Within DFT-LDA, Pd_Ni in TiRh2Ni (P4/mmm) (1 in every 8 substituted) is found to have a near-Fermi-level density of states (DOS, window half-width ≈ 0.4 eV) of 0.910 states/eV per atom.

Within r2SCAN meta-GGA, the (001) surface plane of orthorhombic GdTiO3 (thickness t = 8.0 Å) (remark: doubtful: the cells may be in different spin or electronic states, so their differences needn't come from the stated change) is found to have a near-Fermi-level density of states (DOS, window half-width ≈ 0.2 eV) of 0.214 states/eV per atom and a spin polarization near the Fermi level of -52.09 %.